Calculated properties

Calculations on N_O in amorphous In-Ga-Zn-O (In:Ga:Zn = 5:1:3) (O site with d(O–Zn) = 2.10 Å and d(O–In) = 2.10, 2.12, 2.33 Å in the defect-free cell) with DFT (r2SCAN) (remark: a learned potential made the glass; not checked against measurements, and a related check on crystals missed; one site in one model) yield a (−/+) CTL above the VBM of 0.41 eV.
Calculations on the gas-phase ion-pair formation e⁻ + IrCp(C2H4)(CO) → IrCp(CO)⁻ + C2H4⁺ + e⁻ with ωB97M-V//ωB97X-D3(BJ) (remark: not checked against measurements) yield a thermodynamic energy threshold E_thr at 0 K of 11.29 eV.
Calculations on the band of the rock of NH2 bonded to two Si (one mode per cell) at the reacting site before the step N-MoF5* + N2H4 → N-MoF4(NHNH2)* + HF (earlier: MoF6 binds at N-H and loses F as HF; one surface proton had also moved) on β-Si3N4(0001) with 6.0 NH2 and 6.0 NH per nm² (1.5 nm² cell) with DFT (PBEsol) (remark: not checked against measurements; less sure, as it couples to atoms that were held; rough, from few k-points) yield an IR intensity per cell summed over both in-plane directions of 110 km/mol.
With r2SCAN with half a core hole, we obtain for an O atom (neighbours In at 2.09 Å (which has 4 O), In at 2.15 Å (5 O), In at 2.21 Å (5 O), In at 2.44 Å (6 O); 1.77 Å from the defect) at an O vacancy (charge +2; the missing O was bonded to 4 In; nearest metals In at 1.7 Å, In at 2.1 Å, In at 2.3 Å, In at 2.5 Å and Zn at 3.2 Å) in amorphous In-Ga-Zn oxide (In:Ga:Zn = 5:1:6) (1 eV broadening, energy scale calibrated to ZnO's measured peak) (remark: such values missed their lab check; a learned potential made the glass; includes a lasting rearrangement of the glass) an oxygen K-edge XAS onset (0.25 Mb cross-section threshold) of 530.98 eV, a centroid energy of the O K-edge absorption spectrum between 528 and 548 eV of 538.22 eV, an O K-edge XANES peak energy (peak 1 of 4) of 532.8 eV, an energy position of oxygen K-edge XANES peak 2 of 4 of 537.3 eV, an oxygen K-edge NEXAFS peak position (3rd peak out of 4) of 539.0 eV and a photon energy of the 4th of 4 absorption maxima at the oxygen K edge of 544.2 eV.
Calculations on an O atom (bonded to 2 Ga and 2 Zn; 2.38 Å from the defect) at an O vacancy holding two H (charge 0; as two H on metals; the missing O was bonded to 2 In and 2 Zn; nearest metals Zn at 1.8 Å, Zn at 2.0 Å, In at 2.2 Å, Ga at 3.4 Å and Ga at 3.5 Å) in amorphous InGaZnO4 (cooled at 270 K/ps) with DFT (r2SCAN) (remark: such values missed their lab check; a learned potential made the glass; includes a lasting rearrangement of the glass) yield a ¹⁷O quadrupole coupling constant (C_Q) of 3.92 MHz and a η (EFG) of 0.68.
Calculations on H interstitial in amorphous In-Ga-O (In:Ga = 1:2) (180-atom supercell, sample 2) with HISS + transition-state theory with r2SCAN prefactors (remark: a learned potential made the glass; the activation energy is too high, to judge by measurements) yield a log10 of the effective defect diffusivity in cm²/s at 100 °C, Fermi level at the conduction band minimum, including trapping at charge -1 of -20.8, a log10 of the effective defect diffusivity in cm²/s at 200 °C, Fermi level at the conduction band minimum, including trapping at charge -1 of -16.5, a log10 of the effective defect diffusivity in cm²/s at 300 °C, Fermi level at the conduction band minimum, including trapping at charge -1 of -13.8 and a log10 of the effective defect diffusivity in cm²/s at 400 °C, Fermi level at the conduction band minimum, including trapping at charge -1 of -11.8.
With RPBE, we obtain for Co vacancy in CoSi (P213) (remark: the same calculation in r2SCAN missed its lab check on diffusion in compounds) a migration energy of 3.05 eV and an E_a of diffusion including the defect formation energy, stoichiometric compound at 300 °C of 4.19 eV.
Calculations on the reaction CH3(g) + H* → CH4(g) (abstraction by a radical) at a surface Si atom on H/Si(110) (simulation cell of area 1.25 nm²) with HSE06-D3(BJ)//r2SCAN+rVV10 (remark: r2SCAN+rVV10 missed its lab check on barriers) yield an intrinsic activation energy (adsorbed state to transition state) of 0.06 eV, a TS energy relative to isolated reactants of -0.07 eV, an E_a,rev (from adsorbed products) of 1.37 eV and an overall kinetic barrier (largest E_later − E_earlier over all pairs of states, counting desorption) of 0.13 eV.
Calculations on the reaction Ni(CH3N(CH3)CH2C(CH3)O)* → Ni* + CH3N(CH3)CH2C(CH3)O* on Ni/Si-terminated NiSi(111) with rev-vdW-DF2 (remark: this method missed its lab check; the barrier may be too low, as DFT didn't follow the whole path) yield a transition-state energy relative to the adsorbed reactant of 0.74 eV.
Calculations on zinc-blende-type Ga0.75Sc0.25N alloyed with Gd at a cation fraction of 2.08% (fully relaxed, single Ga35Sc12GdN48 SQS) with r2SCAN+rVV10 (remark: not checked against measurements) yield an a-axis length of 4.601 Å.
With r2SCAN on r2SCAN+rVV10 geometries, we obtain for a surface Ti atom (bonded to 6 N; 3.6 Å below the surface's top heavy atom; one of 12 alike) of TiN(111), with a full layer of O in the places of the next N, and H on one O in three (remark: an idealized termination) a ground-state Bader charge of Ti of 1.76 e, a final-state partial charge on Ti from Bader analysis, including the charge of the core hole of 1.39 e and a full span of initial-state Ti 2p3/2 XPS shifts within the set of like atoms (highest − lowest) of 0.16 eV.
Calculations on interstitial O at the coincidence interface of tetragonal MoSi2(110) with β-Si3N4(0001) (one solute atom per 0.53 nm², with Si3N4 strained 3.1% and 2.8% to fit a 3:1 surface-cell match at 29.9° rotation) with DFT (r2SCAN) (remark: not checked against measurements; an idealized interface, with no sites tried inside the Si3N4) yield a lowest segregation energy relative to an interstitial site in bulk MoSi2 (negative = favored) of -4.13 eV.
Calculations on aluminum on the zirconium site in HZO (No. 7) (polar orthorhombic phase, Hf and Zr in alternate (001) planes, charge +1, spin 1, about C1 symmetry, nucleus: O with 2 Zr at 2.00 to 2.25 Å and 1 Hf at 2.13 Å, 2.69 Å from the atom with the most spin) with hybrid DFT (HSE06) (remark: a lower, rearranged state exists) yield a p-orbital spin population in the atom's PAW sphere of 0.041 electrons.
Calculations on the gas-phase ion-pair formation e⁻ + HfMe(NMe2)2 → Hf(NMe2)2⁺ + CH3⁻ + e⁻ with B2GP-PLYP-D3(BJ)//ωB97X-D3(BJ) (remark: not checked against measurements) yield a thermodynamic energy threshold E_thr at 0 K of 8.68 eV.
With r2SCAN+rVV10//rev-vdW-DF2, we obtain for the elementary step Ir(CH2CHCH2)* → Ir(CH2CCH2)* + H* on the Si-terminated (011) surface of IrSi (axes b < a < c) (remark: the same calculation in rev-vdW-DF2 missed its lab check; the barrier may be too low, as DFT didn't follow the whole path) a transition-state energy relative to the adsorbed reactant of 1.30 eV.
Calculations on the reaction AlH(CH3)2* + RhCl(CO)2* → AlH(CH3)2Cl* + Rh(CO)2* on Al/Rh-terminated RhAl(110) with harmonic transition-state theory on r2SCAN+rVV10//rev-vdW-DF2 (remark: the same calculation in rev-vdW-DF2 missed its lab check on barriers; a bond is so stretched that an adsorbate may be little more than its pieces; the barrier may be far too high, as the path may not begin at the reactant's lowest pose) yield a log10 of the forward reaction rate per site in s⁻¹ at unit coverages and 200 °C of 8.5, a log10 of the forward reaction rate per site in s⁻¹ at unit coverages and 300 °C of 9.3, a log10 of the forward reaction rate per site in s⁻¹ at unit coverages and 400 °C of 9.9 and a log10 of the backward rate constant in site⁻¹ s⁻¹ at 300 °C and unit coverages of 2.6.
Calculations on the reaction Si-O + HBr → Si-Br + H-O of one molecule with one Si-O bond in Si22C22O33H66 model of organosilicate glass (SiCOH) with a methyl-to-silicon ratio of 1 (at one 1.64 Å bond picked for a low transition state, with the attacked Si bonded to O at 1.61, O at 1.64, O at 1.64 and C at 1.84 Å, and the leaving O to 2 Si at an angle of 127° to the bond) with PBE0-D3(BJ) on r2SCAN+rVV10 geometries (remark: the same calculation in r2SCAN+rVV10 missed its lab check on reaction energies; the glass is a bond-switching model) yield a reaction energy relative to the gas-phase molecule and the pristine glass (negative = exothermic) of 0.15 eV.
Calculations on a two-atom system of uncharged As and Cs in free space (lowest electronic state found, interaction energy divided by the bare nuclear Coulomb repulsion) with scalar-relativistic r2SCAN (remark: not checked against measurements) yield a screening function at an interatomic distance of 0.7 Å of 0.0236, a screening function at an interatomic distance of 0.8 Å of 0.0164, a screening function at an interatomic distance of 0.9 Å of 0.0115, a screening function at an interatomic distance of 1 Å of 0.00830, a screening function at an interatomic distance of 1.1 Å of 0.00613 and a screening function at an interatomic distance of 1.2 Å of 0.00457.
With LAK on r2SCAN geometries, we obtain for an O atom (bonded to 1 In, 1 Ga and 1 Zn; 2.50 Å from the defect) at interstitial H (charge +1; as a hydroxyl; nearest metals Ga at 2.4 Å, Zn at 2.5 Å, Ga at 2.5 Å, Ga at 2.8 Å and In at 2.9 Å) in amorphous In-Ga-Zn oxide (In:Ga:Zn = 2:2:1) (remark: such values missed their lab check; a learned potential made the glass; includes a lasting rearrangement of the glass) a ¹⁷O quadrupole coupling constant (C_Q) of 4.20 MHz.
With PBE0-D3(BJ), we obtain for the gas-phase reaction Si(CH3)3(N(C(CH3)(NCH3))(CH3)) → Si(CH2)(CH3)(N(C(CH3)(NCH3))(CH3)) + CH4 (remark: not checked against measurements) a Δ_rH(298 K) of 169.6 kJ mol⁻¹ and a ΔS_reaction (T = 298 K, P = 1 bar) of 159 J/(mol K).
With HSE06 on r2SCAN geometries, we obtain for a Zn atom (bonded to 4 O; 3.75 Å from the defect) at interstitial H (charge -1; as H on metal; nearest metals Ga at 1.6 Å, In at 2.2 Å, Zn at 2.5 Å, In at 3.4 Å and Ga at 3.5 Å) in amorphous phase of In-Ga-Zn-O with 1:1:4 cation stoichiometry (remark: such values missed their lab check; a learned potential made the glass; usually not the lowest form at this charge; includes a lasting rearrangement of the glass; the sign means little, as η is near 1) a C_Q (e²qQ/h) of ⁶⁷Zn of -16.0 MHz.
With LC-ωPBE-D3(BJ)/SMD//B3LYP-D4 with no outer waters, we obtain for the aqueous conversion of [MnF2(H2O)4] (octahedral, sextet) to [MnF2(H2O)3] (trigonal bipyramidal, sextet) (balanced by liquid water) (remark: not checked against measurements) a standard free energy change ΔG° at 25 °C of -6.9 kJ mol⁻¹.
Calculations on the reaction MoO2Br2(g) + 5 SiH3N(CH3)2(g) → MoSi2(s) + 5 CH3NCH2(g) + SiBr2(g) + 2 SiO(g) + 10 H2(g) with rev-vdW-DF2 (remark: this method missed its lab check, putting depositions too far uphill) yield an electronic energy of reaction of 8.64 eV, a reaction Gibbs energy at 200 °C with all gaseous species at partial pressures of 1 bar of 0.14 eV, a reaction Gibbs energy at 300 °C with all gaseous species at partial pressures of 1 bar of -1.36 eV and a reaction Gibbs energy at 400 °C with all gaseous species at partial pressures of 1 bar of -2.88 eV.
With B2GP-PLYP-D3(BJ)//ωB97X-D3(BJ), we obtain for the gas-phase dissociative electron attachment e⁻ + MoCl2(OMe) → MoCl(OMe) + Cl⁻ (remark: not checked against measurements) a thermodynamic energy threshold E_thr at 0 K of 0.75 eV.
Calculations on a surface Ru atom (bonded to 6 Al and 4 Ru, and to Si of the adsorbate; 0.1 Å above the adsorbate-free surface's top heavy atom) beside reacted SiH2 (split into SiH (on Ru) and H (on Ru)) on bare RuAl(110) (coverage 1.00 per nm²) with r2SCAN ΔSCF on r2SCAN+rVV10 geometries (remark: its lab check passed, but had no case like this; its calibration, in a metal, may not carry over; other products may be lower) yield a BE(Ru 3d5/2) relative to the Fermi edge with single-line experimental calibration of 278.89 eV.
Calculations on gaseous Ge(OH)(dmap) (name: (1-dimethylamino-2-propoxo)(hydroxo)germanium) with ωB97M-V//ωB97X-D3(BJ) (remark: the ion is at best metastable) yield a Ge 4p character of the excess-electron orbital in the rearranged anion of 86 %, an O 2p character of the excess-electron orbital in the rearranged anion of 9 %, an excess-electron orbital weight outside the occupied shells of the isolated atoms (rearranged anion) of 4 % and a spatial extent (rms radius) of the excess-electron orbital in the anion at its rearranged geometry of 2.2 Å.
Calculations on Mo(CO)2* dissociation into Mo(CO)* and CO* on Mo(111) with harmonic transition-state theory on rev-vdW-DF2 (remark: this method missed its lab check on barriers; the saddle has no imaginary mode on a rigid slab) yield a decadic logarithm of the forward rate coefficient in s⁻¹ at 200 °C of 9.4, a decadic logarithm of the forward rate coefficient in s⁻¹ at 300 °C of 10.2, a decadic logarithm of the forward rate coefficient in s⁻¹ at 400 °C of 10.7 and a log10 of the backward rate constant in site⁻¹ s⁻¹ at 300 °C and unit coverages of 10.1.
Calculations on a surface O atom (bonded to Si, and to Hf of the adsorbate; 0.3 Å below the adsorbate-free surface's top heavy atom) beside the adsorbed product of the step O-Hf(NEtMe)3* → O-Hf(NEtMe)(NMeCHMe)* + HNEtMe (earlier: Hf(NEtMe)4 binds at O-H and loses NEtMe as HNEtMe) on α-cristobalite SiO2(101) with 4.9 single silanols per nm² (coverage 0.61 per nm²) with r2SCAN on r2SCAN+rVV10 geometries (remark: the product may have lower forms) yield a ground-state Bader charge of O of -1.50 e and a final-state partial charge on O from Bader analysis, including the charge of the core hole of -0.84 e.
With rev-vdW-DF2, we obtain for a single substitutional N impurity in the surface plane of Ru(0001) (optimized geometry has N off its nominal site) (remark: metastable, as the impurity lies lower away from the site) a N height above the topmost atoms of the clean surface of 1.12 Å, a deviation of the nitrogen atom from the regular lattice position of 2.26 Å, a r(N–nearest Ru) of 1.83 Å, a Bader charge of the nitrogen atom of -0.74 e and a maximum displacement of the host atoms of 0.12 Å.
With scalar-relativistic ωB97M-V, we obtain for a two-atom system of uncharged S and Mn in free space (lowest electronic state found, head-on collision, vs. center-of-mass energy) (remark: not checked against measurements) a r_min at 1000 eV of 0.4657 Å and a r_min at 3000 eV of 0.3083 Å.
Calculations on the gas-phase electron-impact dissociative ionization e + IF3 → IF2⁺ + F + 2e with B2GP-PLYP-D3(BJ)//ωB97X-D3(BJ) (remark: not checked against measurements) yield a thermodynamic energy threshold E_thr at 0 K of 12.80 eV.
Calculations on a freestanding (010)-oriented antipolar Pbca ZrO2 thin film with a thickness of 6 cation layers (ε_∥ = +3% (biaxial), both faces clean, (hkl) in the 10.1 × 5.3 × 5.1 Å setting) with r2SCAN on r2SCAN+rVV10 geometries (remark: not checked against measurements) yield an excess energy of the equally strained parent bulk over the zero-strain bulk monoclinic polymorph (P21/c) of 102.6 meV per cation.